Simulation summary

When Ge7C (Amm2) is calculated with PW91, the atomic volume is 21.0 A^3/atom.
We ran MS2 on RuCu3 (Pmmm) (remark: doubtful: it includes the strain energy of another functional's geometry) and found that its ΔH_f is 0.23 eV per atom.
We ran PBE on ScTlS2 (P63/mmc) (+2.4% biaxial strain in the (10-10) plane) and found that its lowest optical phonon frequency at Γ (imaginary shown as negative) is 26.49 1/cm, its one-third of the trace of the high-frequency dielectric tensor is 8.524 and its long-wavelength index of refraction (isotropic average) is 2.920.
When ordered Ga0.75Al0.25N (P3m1) (+1% (10-10) biaxial strain) is calculated with BLYP+D3, the directionally averaged hole effective mass (harmonic mean) is 0.509 m0.
When ordered Ta0.5Nb0.5WS4 (Pmm2) (+4.5% (010) biaxial strain) is calculated with PBE+D3(BJ), the distance from Nb to its farthest first-shell neighbor is 2.513 angstrom and the strain perpendicular to the (010) plane is -1.300 %.
We ran PBEsol on Hf2TiN3 (P-3m1) (-4.5% (0001) biaxial strain) and found that its strain perpendicular to the (0001) plane is 4.017 %.
We ran SCAN on InGaSe2 (P4/mmm) and found that its theoretical E_g is 0.00 eV.
We ran EAM (force field) on C15 ZrMo2 (Fd-3m) (+1.6% biaxial strain in the (001) plane) and found that its strain energy is 10.04 meV atom⁻¹ and its average in-plane stress (tensile positive) is 5.471 GPa.